{"formula": "ZrSnSe₄ (zirconium tin selenide)", "case": "free-standing 2D crystal, -0.5% uniaxial strain along a shortest lattice vector", "xc": "PBEsol", "work function [eV]": 5.8}
{"formula": "TaMoSe₄ (tantalum molybdenum selenide)", "case": "free-standing 2D crystal, +1.2% biaxial strain in its plane", "xc": "PBE+rVV10L", "work function [eV]": 5.5}
{"formula": "C", "case": "sheet", "xc": "PBEsol", "remark": "doubtful", "work function [eV]": 4.3}
{"formula": "TaSSe", "case": "free-standing 2D crystal, +4% biaxial strain in its plane", "xc": "PBEsol", "remark": "doubtful", "work function [eV]": 5.8}
{"formula": "chromium ditelluride (CrTe₂)", "case": "free-standing 2D crystal, +1.6% uniaxial strain along a shortest lattice vector, other dimensions held", "xc": "LDA", "work function [eV]": 5.4}
{"formula": "VCrCl₆ (vanadium chromium chloride)", "case": "free-standing 2D crystal", "xc": "HSE06", "remark": "doubtful: the run may have ended in a false, metastable or unconverged electronic or spin state", "work function [eV]": 6.5}
{"formula": "WHfS₄ (tungsten hafnium sulfide)", "case": "free-standing 2D crystal, on the lattice of WMoS4", "xc": "PW91", "work function [eV]": 6.0}
{"formula": "WReTe₃S", "case": "free-standing 2D crystal", "xc": "rev-vdW-DF2", "work function [eV]": 4.5}
{"formula": "Ga₂Se₂Te", "case": "free-standing 2D crystal", "xc": "r2SCAN", "remark": "doubtful", "work function [eV]": 5.2}
{"formula": "ZrSnTe4", "case": "sheet", "xc": "PBEsol", "work function [eV]": 5.2}
{"formula": "GeSc₂Te₄", "case": "free-standing 2D crystal, +1.2% biaxial strain in its plane", "xc": "LDA", "remark": "doubtful", "work function [eV]": 5.2}
{"formula": "LuNbSe₆ (lutetium niobium selenide)", "case": "free-standing 2D crystal", "xc": "r2SCAN", "remark": "doubtful", "work function [eV]": 5.7}
{"formula": "VZrSe₄ (vanadium zirconium selenide)", "case": "free-standing 2D crystal", "xc": "PBE+rVV10L", "work function [eV]": 5.4}
{"formula": "TaHf₃S₆Se₂", "case": "free-standing 2D crystal, +1.5% biaxial strain in its plane", "xc": "PBE+rVV10L", "work function [eV]": 5.2}
{"formula": "AsNbTe₄", "case": "free-standing 2D crystal", "xc": "PBEsol", "remark": "doubtful", "work function [eV]": 4.6}
{"formula": "WMoTe4", "case": "sheet, +2% biaxial strain in its plane", "xc": "PBEsol", "work function [eV]": 4.6}